DFT results

LiNa₃BrCl₃ (space group R3m) by GGA-PBE → formation energy -1.73 eV per atom
GaBP₂ (space group R3m), neutral missing P atom (next to 3 B and 1 Ga), 28-atom supercell by r²SCAN (remark: doubtful) → net spin moment of the cell 1 μB